Calculated properties

Calculations on AsP3Te3Y8 in R-3m with r2SCAN+rVV10 yield a unscreened plasma energy of free electrons of 2.69 eV, a least unscreened plasma energy over polarisations of 1.77 eV, a lowest plasmon of 15.89 eV, a sunlight absorbed by an opaque piece of 61 %, a daylight through a 10 nm film of 58 % and a width of hyperbolic range of 0.00 eV.
With r2SCAN, we obtain for Al2Pt9Y in P4/mmm a unscreened plasma energy of free electrons of 3.76 eV, a least unscreened plasma energy over polarisations of 2.90 eV, a lowest plasmon of 20.66 eV, a sunlight absorbed by an opaque piece of 41 %, a daylight through a 10 nm film of 13 % and a width of hyperbolic range of 0.00 eV.